Compound  Case  Functional  Remark  Harmonic copper–silicon stretch constant for the 4 closest silicon atoms [eV/Å²]  Bond-stretching force constant k between Cu and its 5th through 10th closest Si atoms [eV/Å²]
elemental silicon  Cu interstitial (Cu_i), q = +1  r²SCAN  rough, as an atom is too loosely held to be harmonic  3.0  0.7